DFT results

Rh (Fm-3m), open ledge with line direction [11-2] on the (111)-oriented surface, obtained from the unreconstructed stepped (465) surface with single-layer steps and 13.3 Å terraces by RPBE on rescaled PBEsol geometries (remark: such dipoles came out smaller than the few measured ones) -> step dipole moment per repeat unit (positive when it reduces the work function) 0.346 D
WSi2, ledge along [3-31] on the (110)-oriented surface, C11b structure, unreconstructed, one layer high, from the vicinal (3 2 -3) surface with terraces 5.7 Å wide by r2SCAN+rVV10 on rescaled PBEsol geometries (remark: such dipoles came out smaller than the few measured ones) -> step dipole moment per repeat unit (positive when it reduces the work function) -0.153 D
Ru (P6_3/mmc), ledge along [-12-10] on the (10-10)-oriented surface, vicinal surface: (20-21), unreconstructed, step height: one layer, terrace width: 8.5 Å, terrace termination: short d12, edge termination: lowest PBEsol energy, min. CN: 8 (Ru) by r2SCAN+rVV10 on rescaled PBEsol geometries (remark: such dipoles came out smaller than the few measured ones) -> step dipole moment per repeat unit (positive when it reduces the work function) -0.049 D
TiN (Fm-3m), step along [011] on the (100) surface, unreconstructed, one layer high, from the vicinal (7 -1 1) surface with terraces 10.4 Å wide, lowest-energy edge termination in PBEsol at midway chemical potentials, whose least coordinated atom is N with 3 neighbours, with 0.5 more N atoms per period than the crystal and its terraces would have by RPBE on rescaled PBEsol geometries (remark: such dipoles came out smaller than the few measured ones) -> step dipole moment per repeat unit (positive when it reduces the work function) -0.633 D
CoSi2, B step edge (close-packed, triangular microfacet) on the (111) face, CaF2-type, no reconstruction, vicinal (110) with 4.3 Å wide terraces ending in a complete Si-Co-Si trilayer, step one trilayer high, lowest-energy edge (PBEsol, mid-range μ), stoichiometric, minimum edge CN = 6 on Co by r2SCAN+rVV10 on rescaled PBEsol geometries (remark: such dipoles came out smaller than the few measured ones) -> step dipole moment per repeat unit (positive when it reduces the work function) 0.127 D
Cu (Fm-3m), A step (close-packed, with a square microfacet) on the (111) surface, unreconstructed, one layer high, from the vicinal (557) surface with terraces 12.4 Å wide by RPBE on rescaled PBEsol geometries (remark: such dipoles came out smaller than the few measured ones) -> step dipole moment per repeat unit (positive when it reduces the work function) 0.117 D
MoSi2, ledge along [001] on the (110)-oriented surface, C11b structure, unreconstructed, one layer high, from the vicinal (210) surface with terraces 6.8 Å wide by PBEsol (remark: such dipoles came out smaller than the few measured ones) -> step dipole moment per repeat unit (positive when it reduces the work function) -0.594 D
NiAl (Pm-3m), step along [011] on the Al-terminated (100) surface, unreconstructed, one layer high, from the vicinal (3 -1 1) surface with terraces 6.1 Å wide, second lowest-energy edge termination in PBEsol at midway chemical potentials, whose least coordinated atom is Al with 6 neighbours, stoichiometric by r2SCAN+rVV10 on rescaled PBEsol geometries (remark: rough, as it depends on the slab's thickness; such dipoles came out smaller than the few measured ones) -> step dipole moment per repeat unit (positive when it reduces the work function) 0.099 D
Mo (Im-3m), ledge along [1-10] on the (110)-oriented surface, obtained from the unreconstructed stepped (3 3 -2) surface with single-layer steps and 4.7 Å terraces by r2SCAN+rVV10 on rescaled PBEsol geometries (remark: such dipoles came out smaller than the few measured ones) -> step dipole moment per repeat unit (positive when it reduces the work function) 0.375 D
Ir (Fm-3m), open ledge with line direction [11-2] on the (111)-oriented surface, obtained from the unreconstructed stepped (465) surface with single-layer steps and 13.6 Å terraces by LDA on rescaled PBEsol geometries (remark: such dipoles came out smaller than the few measured ones) -> step dipole moment per repeat unit (positive when it reduces the work function) 0.361 D
NiSi2, open ledge with line direction [11-2] on the (111)-oriented surface, CaF2-type, no reconstruction, vicinal (132) with 7.6 Å wide terraces ending in a complete Si-Ni-Si trilayer, step one trilayer high, 2nd-lowest-energy edge (PBEsol, mid-range μ), minimum edge CN = 5 on Si, +1 Si per period vs. bulk plus terraces by RPBE on rescaled PBEsol geometries (remark: such dipoles came out smaller than the few measured ones) -> step dipole moment per repeat unit (positive when it reduces the work function) -0.253 D
RuAl (Pm-3m), step along [010] on the Al-terminated (100) surface, unreconstructed, one layer high, from the vicinal (401) surface with terraces 11.9 Å wide, second lowest-energy edge termination in PBEsol at midway chemical potentials, whose least coordinated atom is Al with 8 neighbours, with 0.5 fewer Al atoms per period than the crystal and its terraces would have by r2SCAN+rVV10 on rescaled PBEsol geometries (remark: such dipoles came out smaller than the few measured ones) -> step dipole moment per repeat unit (positive when it reduces the work function) -0.639 D